Simulation summary

Compound & Symmetry & Functional & V$_2$Se$_5$–Ta$_2$Se$_5$ mixing energy (Pmmn endmembers as reference) [meV per atom] \\
\hline
Se5 Ta1 V1 & Pmn2$_1$ & HSE06+D3 & 5.806 \\